Simulation summary

Crystal & Symmetry & Method & Formation energy [eV/atom] \\
\hline
Tb5BiTe5 & No. 12 & r2SCAN+rVV10 & -1.58 \\